Simulation summary

We ran HSE06 + SOC on holes in Mg2OSe in Pmmn and found that its (PF/τ)_max (300 K) is 23 ×10¹⁰ W/(m K² s), its (PF/τ)_max (600 K) is 42 ×10¹⁰ W/(m K² s) and its (PF/τ)_max (900 K) is 54 ×10¹⁰ W/(m K² s). We ran r2SCAN + SOC on electrons in TlAlMo2O8 in P-3m1 and found that its (PF/τ)_max (300 K) is 21 ×10¹⁰ W/(m K² s), its (PF/τ)_max (600 K) is 25 ×10¹⁰ W/(m K² s) and its (PF/τ)_max (900 K) is 23 ×10¹⁰ W/(m K² s). We ran r2SCAN + SOC on electrons in PbSnTe2 in R-3m (remark: The undoped crystal's own electrons and holes change the coefficient by 10 μV/K or more up to 10¹⁸ per cm³ at 300 K, up to 10¹⁹ at 600 K and up to 10²⁰ at 900 K, and the second set's often at heavier doping and lower temperature too. Those values, of which some even have their sign reversed, hang on the gap, and on giving electrons and holes the same relaxation time. r2SCAN usually makes a gap too narrow. HSE06 gives these bands a gap of 0.06 eV) and found that its (PF/τ)_max (300 K) is 19 ×10¹⁰ W/(m K² s), its (PF/τ)_max (600 K) is 67 ×10¹⁰ W/(m K² s) and its (PF/τ)_max (900 K) is 130 ×10¹⁰ W/(m K² s). We ran r2SCAN + SOC on electrons in Li2ZnSnS4 in Pc and found that its maximum power factor divided by relaxation time at 300 K with a Seebeck coefficient magnitude of at least 100 μV/K is 2.7 ×10¹⁰ W/(m K² s). When electrons in Ba2Zr3O8 in C2/m is calculated with HSE06 + SOC, the (PF/τ)_max (300 K) is 7.5 ×10¹⁰ W/(m K² s), the (PF/τ)_max (600 K) is 24 ×10¹⁰ W/(m K² s) and the (PF/τ)_max (900 K) is 39 ×10¹⁰ W/(m K² s). When electrons in palmierite-type Ba3Nb2O8 in R-3m is calculated with r2SCAN + SOC, the (PF/τ)_max (300 K) is 23 ×10¹⁰ W/(m K² s), the (PF/τ)_max (600 K) is 42 ×10¹⁰ W/(m K² s) and the (PF/τ)_max (900 K) is 49 ×10¹⁰ W/(m K² s). When holes in CdI2-type HfSe2 is calculated with HSE06 + SOC, the (PF/τ)_max (300 K) is 7.6 ×10¹⁰ W/(m K² s), the (PF/τ)_max (600 K) is 22 ×10¹⁰ W/(m K² s) and the (PF/τ)_max (900 K) is 37 ×10¹⁰ W/(m K² s). When holes in Ba8ZrTi7O24 in I4mm is calculated with HSE06 + SOC, the (PF/τ)_max (300 K) is 13 ×10¹⁰ W/(m K² s), the (PF/τ)_max (600 K) is 25 ×10¹⁰ W/(m K² s) and the (PF/τ)_max (900 K) is 33 ×10¹⁰ W/(m K² s).